Computed values

At the one-shot HSE06 on r²SCAN+rVV10 orbitals and geometries level, an unsupported (100) nanosheet comprising 3 cationic layers of orthorhombic Pca21-HfO2 (bulk polarization along c, pristine surfaces) (remark: not checked against measurements; it may have no barrier to the lower form; only metastable) shows a γ_surf (mean of both faces) of 2.3 J m⁻² and an E − E(bulk monoclinic P21/c) of 1295.4 meV per cation.